Al2O3 [R-3c], corundum-type structure, in compression along [0001], other stresses relaxed
functional: r²SCAN
Al-O bond length (most elongated or least shortened bond) under a compressive strain of 0%: 1.855 angstrom
Al-O bond length (most elongated or least shortened bond) under a compressive strain of 0.8%: 1.853 angstrom
Al-O bond length (most elongated or least shortened bond) under a compressive strain of 2%: 1.850 angstrom
Al-O bond length (most elongated or least shortened bond) under a compressive strain of 4%: 1.846 angstrom
Al-O bond length (most elongated or least shortened bond) under a compressive strain of 6%: 1.842 angstrom
Al-O bond length (most elongated or least shortened bond) under a compressive strain of 8%: 1.839 angstrom